DFT results

Within RPBE on rescaled r²SCAN geometries, mode I cleavage on (101̄0) in hexagonal Y in P6₃/mmc (cut between atomic planes 2.13 Å apart) (remark: not checked against measurements) is found to have an ideal work of separation to form two surfaces relaxed with (1×1) periodicity of 1.791 J m-2, an ideal work of separation W_sep to create two unrelaxed surfaces of 1.856 J m-2 and a critical stress σ_c for rigid cleavage, estimated at the r²SCAN peak-stress opening of 7.90 GPa.
Within r2SCAN, cleavage through a sheet of S on Cu sites in the (100) plane of Cu in Fm-3m (3.92 S per nm² or 1 per 4 primitive cells of the plane, neutral cell, cut between atomic planes 1.79 Å apart) (remark: not checked against measurements) is found to have a relaxed cleavage energy (sum over both faces) of 2.57 J m-2.
Within r²SCAN+rVV10 on r²SCAN geometries, cleavage on the (11-20) plane of Bi in R-3m (A7 structure, with a stepped cut in a cell of 7.85 × 8.69 Å at 108°) (remark: not checked against measurements; may depend on the slab's thickness) is found to have a Griffith work of fracture after relaxation (both fracture surfaces together, lowest-energy structure identified by r2SCAN) of 1.144 J m-2.
Within PBEsol on rescaled r²SCAN geometries, cleavage through a sheet of Y on Mo sites in the (100) plane of Mo in Im-3m (2.52 Y per nm² or 1 per 4 primitive cells of the plane, neutral cell, cut between atomic planes 1.58 Å apart) (remark: not checked against measurements; may be of another magnetic state) is found to have a relaxed cleavage energy (sum over both faces) of 5.70 J m-2.